Compound, Case, Theory, Remark, Al 2p3/2 binding energy shift relative to the substrate peak [eV], Initial-state term of ΔEB(Al 2p3/2) relative to the substrate line [eV], Final-state (screening) contribution to the Al 2p3/2 binding energy shift from the substrate line [eV]
amorphous Al₂O₃ surface with F at an areal density of 7.2 atoms/nm², "surface Al atom (bonded to F and 3 O; 1.6 Å below the adsorbate-free surface's top heavy atom) beside intact adsorbed EtSH, coverage 0.90 per nm²", r2SCAN ΔSCF on r2SCAN+rVV10 geometries, "its lab check passed, but had no case like this; one small patch, and a learned potential made the glass; the surface is metastable, as it has a lower form; a bond of the surface opens", -0.10, -0.53, 0.43